Task: estimate the DFT-r2SCAN result for sodium lutetium copper sulfide (Na7Lu8CuS16) (space group Cm).
Answer: ΔE_f -2.02 eV/atom

Q: What does r2SCAN+rVV10 give for cesium tin chloride (CsSnCl3) (space group R3c)?
A: The ΔE_f is -1.71 eV/atom.